Simulation summary

[r2SCAN] B diffusion along the coincidence interface of Ir(111) with Ti-terminated TiN(111), matched at 16:13 surface cells, rotated by 13.9°, TiN strained by 0.8% and 0.8% (remark: this method missed its lab check; an idealized interface): ΔE_seg (reference: most stable solute site in bulk Ir, negative = segregation favored) = -0.84 eV
[rev-vdW-DF2//r²SCAN+rVV10] fluorinated α-Al2O3(0001), with 10.2 F per nm², ligand transfer F* + B(CH3)3 → CH3* + BF(CH3)2, which hands CH3 to a top Al atom (originally bonded to 2 O and 2 F), 1.37 nm² cell (remark: not checked against measurements; the starting site has a lower form): ΔE of the deepest bound state found vs. the separated reactants = -0.68 eV, reaction energy from the most strongly bound state found to the separated products = 0.72 eV
[r²SCAN+rVV10] hydrogen-terminated germanium (110) with one Ge-H bond per top-layer atom, etch step F2(g) → 2 F (together on the site's own Ge), with the surface's Ge-Ge (the named bond) and Ge-F parted, and Ge-F formed (the first reaction of F2 near the Ge-Ge back bond of (*Ge)(*GeH)2GeF), simulation cell of 1.36 nm²: ZPE correction to E_ads (before reaction) = -0.01 eV, zero-point term in the energy of reaction, referenced to the separated reactants = 0.05 eV
[r2SCAN] Ta4N3 (I4/mmm), Pd on Ta's site, vacancy-ordered rock-salt structure, the lowest of the inequivalent sites: q_Bader(Pd) = -0.38 e, Pd magnetic moment = 0 μB, relaxation volume ΔV_rel = 2.8 Å3, shortest Pd-N interatomic distance = 2.44 Å, shortest Pd-Ta interatomic distance = 2.63 Å
[ωB97M-V/SMD//B3LYP-D4] the aqueous cleavage of the Hf-O bond of Hf(OH)3-OHf(OH)3 (a cluster model of HfO2) by H3PO4, 4 further explicit waters, etchant at 1 mol/L, a path on which the metal first binds the new group (remark: this method missed its lab check; the change with temperature is unreliable; the metal has fewer neighbors than in many solids, so may react far more easily than its film; the metal may hold too few waters; ωB97M-V's barriers on metals are below measured ones; forms with a further bridge, which can be much lower, were left out): effective activation Gibbs energy at 80 °C (maximum rise above the lowest preceding minimum, reactants included) = 51.0 kJ/mol, log₁₀(k_TST/s⁻¹) per bond (80 °C, [etchant] = 1 M) = 5.3, effective activation Gibbs energy at 160 °C (maximum rise above the lowest preceding minimum, reactants included) = 50.4 kJ/mol, log₁₀(k_TST/s⁻¹) per bond (160 °C, [etchant] = 1 M) = 6.9
[r²SCAN+rVV10 with PBEsol's Born charges and ε∞] rutile TiO2 with 1 Be for Ti and 1 W for Ti in 16 formula units, lowest arrangement found, stress-free, space group P1, the ideal rutile cell's axes a ≤ b, single domain at 0 K and fixed strain (remark: this method missed its lab check; the rutile cell is partly reconstructed; the rutile cell can't hold a distortion that may lower it; the cell is polar, so this may be a frozen ferroelectric's response; undoped rutile TiO2 comes out much too soft): dielectric constant along c between fields of ±1 MV/cm = 139, polarization change ΔP from 0 to 1 MV/cm along the stiffer of the ±c directions = 11.96 μC/cm2, stored energy density U for a 1 MV/cm field in the less polarizable sense of the c axis = 5.62 J/cm³, field-induced polarization at 1 MV/cm along c (softer field polarity) = 12.41 μC/cm2, dielectric energy storage density at 1 MV/cm along the more polarizable of the +c and −c directions = 5.95 J/cm³
[rev-vdW-DF2] unmodified silver (111), ordered monolayer of the sulfonic acid C6H6O3S (R-SO3H → RSO3* + ½ H2, R = phenyl), coverage 3.47 molecules nm⁻², 1 per surface cell (remark: this kind of calculation missed its lab check): SAM thickness (uncoated surface's top atom to molecules' top atom, H atoms excluded) = 7.2 Å
[HSE06-D3(BJ)//r²SCAN+rVV10] β-Si3N4(10-10) with 4.5 NH2 and 4.5 NH per nm², etch step (*N)3Si(NH2) + HF(g) + H2O(g) → (*N)3SiF + H2O(g) + NH3(g) (HF replacing NH2, with H2O as the proton's relay), 1.32 nm² cell (remark: r2SCAN+rVV10 missed its lab check on barriers): TS energy relative to isolated reactants = -0.75 eV, reverse activation barrier with respect to the adsorbed final state = 1.15 eV
[ωB97X-D3(BJ)] reaction of Co(tmeda)Cl₂ with Cl in the gas phase to form Co(CH₃N(CH₃)CH₂CHN(CH₃)CH₃)Cl₂ + HCl, tmeda: tetramethylethylenediamine (remark: spin-contaminated): q_Co (Hirshfeld, product 1) = 0.24 e
[HSE06] V_N near the Si₃N₄/GaN(11̄00) interface, GaN side of interface 2, d = 0.5 Å, NN = 3 Ga + 1 Si (remark: one site in one model): net spin magnetic moment in charge state +3 = 0.00 μB, d(Ga–Ga), shortest across the vacancy in the +3 charge state = 3.52 Å
[r²SCAN molecular dynamics] (111) face of silicon with every top atom singly terminated by hydrogen and a subsequent HF loading of 2.6 nm⁻², recoil ejection of Si2HF3 from the surface, one run with Si₂HF₃ recoiling as a unit at an initial 15.97 eV along the outward normal, bound to the surface by 2 Si–Si bonds, its Si starting 2.96 Å below the uppermost atom, 1.15 nm² supercell at 0 K: maximum substrate atom displacement at the moment of Si₂HF₃ escape = 0.65 Å
[PBEsol] Si diffusion along the Σ9 (114)[1-10] symmetric tilt grain boundary in bcc W (remark: the same calculation in r2SCAN missed its lab check): ΔE_seg (reference: most stable solute site in bulk W, negative = segregation favored) = -1.56 eV
[r2SCAN] Pd₂Al₃ (P3̄m1, trigonal), unsupported (0001) film with a thickness of 2.06 nm, made, atomic layers: 20, termination: Al on Pd (both surfaces), as-cut outer layer spacing: 1.02 Å: N(EF) = 0.188 states/(eV atom)
[HSE06-D3(BJ)//r²SCAN+rVV10] (101) face of α-cristobalite (SiO₂) bearing 4.9 single silanols (≡Si–OH) per square nanometre, reaction O-H* + Al(OiPr)3 → O-Al(OiPr)2* + iPrOH (first ligand exchange), in-plane supercell area of 1.63 nm² (remark: not checked against measurements): initial-state adsorption energy ΔE_ads (negative if energetically favourable) = -2.19 eV, reaction energy with reactants and products at infinite separation = -1.74 eV, energy of reaction ΔEr at the most favourable site studied (reactants and products both separated) = -1.92 eV, net energy change for adsorption plus surface reaction, starting from separated reactants and excluding product desorption = -2.70 eV, desorption energy E_des of the gaseous product = 0.96 eV
[HSE06//r²SCAN+rVV10] initially bare 4H-SiC(11-20), after adsorbing 7.5 F per nm², reaction F(g) → F(surface), 1.07 nm² cell (remark: r2SCAN+rVV10 missed its lab check on metals): mean differential reaction energy over the range from zero to this coverage = -5.27 eV
[LAK on r²SCAN geometries] amorphous GaZnO_x (Ga/Zn = 1/5), O atom (bonded to 4 Zn; 3.80 Å from the defect) at interstitial H (charge +1; as a hydroxyl; nearest metals Zn at 2.4 Å, Zn at 2.4 Å, Zn at 2.5 Å, Zn at 2.6 Å and Zn at 2.8 Å) (remark: such values missed their lab check; a learned potential made the glass; includes a lasting rearrangement of the glass): ¹⁷O C_Q = 2.03 MHz
[r2SCAN] an extra Ni atom in amorphous La2Hf2O7, charge +1, mean over cells (remark: a learned potential made the glass): Bader charge of Ni at the start of migration = 0.68 e, net spin moment at the initial site of the migration path = 1 μB, nearest-neighbour distance of Ni in the initial state of migration = 1.91 Å, strain energy of the amorphous host at the initial state of the hop = 1.04 eV
[HSE06] HfO₂ on (001)-oriented Si, added B atom (bonded to 1 O at 1.36 Å and 2 Si at 2.08 Å; 0.9 Å into the Si from the interface) at a Si dangling bond (backed by two Si and one O) with B in place of the Si (charge 0; 0.9 Å into the Si from the interface) in a stack (remark: one small model of the interface): IAO partial charge on B in the ground state = 0.04 e
[r2SCAN] Mo on the Ni site at the (011) twin boundary in MnP-type NiSi, one impurity atom per 0.66 nm² (remark: not checked against measurements): impurity segregation energy at the most favourable site with respect to a substitutional lattice site in bulk NiSi (negative = exothermic) = -0.17 eV
[r²SCAN on HSE06 geometries] beta-gallium oxide, complex of interstitial oxygen and a germanium-for-gallium substitution, charge 0, spin 1/2, on the Ga site with 4 O at a mean 1.84 Å, about C1 symmetry, nucleus: O with 1 Ge at 1.80 Å and 2 Ga at 1.92 to 1.94 Å, 2.47 Å from the atom with the most spin (remark: this charge is never the stable one): nuclear quadrupole coupling constant of ¹⁷O = 6.28 MHz, net spin within the atom's Voronoi cell = 0.028 electrons
[PBEsol] a 3-atom Nb cluster on Rh(111), lowest form found, unreacted with the surface (remark: the same calculation in r2SCAN+rVV10 missed its lab check): Eb/n relative to isolated adatoms (positive = attractive) = -0.23 eV, reaction energy for cluster(N) → cluster(N−1) + isolated adatom, all adsorbed = -0.31 eV, formation energy per atom relative to the bulk metal = 0.27 eV
[HSE06] HZO (HfZrO₄) (P2₁, monoclinic), lithium-for-zirconium substitution, ordered alloy, elemental reference states for all atomic chemical potentials (remark: a hybrid suits this metal reservoir poorly; not checked against measurements): ΔHf (EF = E_VBM + Eg/2) = 6.65 eV, equilibrium charge state for a mid-gap Fermi level = -3 e, defect formation energy at the valence band maximum (q = +2) = 8.28 eV, defect formation energy at the valence band maximum (q = +1) = 9.17 eV, defect formation energy at the valence band maximum (q = -1) = 11.85 eV, defect formation energy at the valence band maximum (q = -3) = 15.25 eV
[rev-vdW-DF2] O₂ adsorbed on a Ru(0001) slab already carrying 3.1 Me-amd per nm², 1.59 nm² cell, Me-amd: N,N'-dimethylacetamidinate: Bader net charge Q_ads = -1.01 e, Δφ on adsorption = 0.11 eV, highest harmonic vibrational frequency of the adsorbate = 641 cm^-1
[DD-RSH-CAM] cubic perovskite strontium titanate, cobalt-for-strontium substitution (remark: this method missed its lab check): lowest stable charge state = -1 e
[r2SCAN] c-boron nitride, vacant nitrogen site, total magnetization (μB): 1 for q = +2, 0 for q = +1 (remark: such values missed their lab check): Franck–Condon energy EFC in final charge state +2, from the ground-state geometry of initial charge state +1 = 0.97 eV, Huang–Rhys factor S for relaxation in charge state +2 from the geometry of charge state +1 = 10, energy of the effective phonon mode at charge +2, 1D configuration coordinate for the +2/+1 transition = 87 meV, Franck–Condon energy EFC in final charge state +1, from the ground-state geometry of initial charge state +2 = 0.96 eV, Huang–Rhys factor S for relaxation in charge state +1 from the geometry of charge state +2 = 10, energy of the effective phonon mode at charge +1, 1D configuration coordinate for the +2/+1 transition = 87 meV
[PBEsol] Cu(111) (clean), band of the symmetric Mo-C stretch of C bonded to Mo and O (mixed with the skeletal bend at C bonded to Mo and O; one mode per cell) at the reacting site after the step Mo(CO)6 → Mo(CO)5* + CO*, in-plane cell area of 0.9 nm² (remark: the product may have lower forms): average length of the bonds undergoing the stretching vibration = 2.004 Å
[G0W0@ωB97X-D3(BJ)//ωB97X-D3(BJ)] gaseous Cu(acac)(C2H4), name: (acetylacetonato)(ethylene)copper (remark: not checked against measurements): electron binding energy of occupied level 7, numbered downward from the highest with degenerate levels taken together = 10.5 eV, electron binding energy of occupied level 8, numbered downward from the highest with degenerate levels taken together = 11.9 eV, electron binding energy of occupied level 9, numbered downward from the highest with degenerate levels taken together = 12.1 eV, electron binding energy of occupied level 10, numbered downward from the highest with degenerate levels taken together = 12.8 eV, electron binding energy of occupied level 11, numbered downward from the highest with degenerate levels taken together = 13.5 eV, electron binding energy of occupied level 12, numbered downward from the highest with degenerate levels taken together = 14.1 eV
[RPBE on r²SCAN geometries] tantalum (Ta) (Im3̄m, cubic), vacancy-mediated migration of cadmium, substituting for Ta, as a complex with a vacant Ta site (remark: not checked against measurements): migration barrier in all three dimensions = 0.87 eV, highest saddle-point energy for solute jumps, relative to the most stable solute–vacancy pair = 0.70 eV, solute–vacancy binding enthalpy at 0 K (positive when the pair is bound) = 0.27 eV
[harmonic transition-state theory on r²SCAN+rVV10//rev-vdW-DF2] *CH₃CH₂I → *C₂H₅ + *I on Mo(110) predosed with oxygen to 10.7 atoms nm⁻², in-plane cell area 1.12 nm² (remark: the same calculation in rev-vdW-DF2 missed its lab check on clean surfaces' barriers; the layer has a lower arrangement that the search missed; the barrier may be too high, as the path starts above the reactants' lowest state; the layer rearranges into a higher form than its reference, and a lower one may exist; any barrier to entering the layer is left out): log10 of the reactive sticking coefficient at 300 °C, neglecting site blocking by the layer = 0.0
[r²SCAN-D4/SMD//B3LYP-D4] HCl-induced splitting of InF₂(H₂O)-OIn(OH)₂(H₂O) (In₂O₃ model cluster) at its In–O bond under aqueous conditions, 3 extra explicit H2O, [preassociated etchant] = 1 M, via initial coordination of the entering group to the metal (remark: this method missed its lab check; the change with temperature is unreliable; the metal has fewer neighbors than in many solids, so may react far more easily than its film; the metal may hold too few waters; ωB97M-V's barriers on metals are below measured ones; forms with a further bridge, which can be much lower, were left out): log10(k_Eyring/s⁻¹) per bond at 80 °C with 1 mol/L pre-associated etchant = 7.6
[ωB97M-V/SMD//B3LYP-D4] H₃O⁺-mediated Si–O bond hydrolysis in Si(CH₃)(OH)₂–OH (low-k SiCOH cluster model) in aqueous solution, plus 3 explicit H2O, etchant conc. 1 M, proceeding associatively (remark: this method missed its lab check; probably too high, as the hydronium must stay beside the bond): complexation free energy at 25 °C (reactant complex minus separated reactants) = 25.3 kJ/mol, Gibbs free energy change for forming the intermediate adduct from the separated reactants at 25 °C = 76.5 kJ/mol, Gibbs energy ΔG of the post-reactive complex relative to the reactants at infinite separation (25 °C) = 28.2 kJ/mol
[PBE0-D3(BJ)//ωB97X-D3(BJ)] reactant complex of the gas-phase oxidative addition NbCp(CO)3 + HI → NbHCpI(CO)3, singlet spin state (remark: not checked against measurements): relative enthalpy ΔH at 298 K (isolated reactants taken as zero) = -83.7 kJ/mol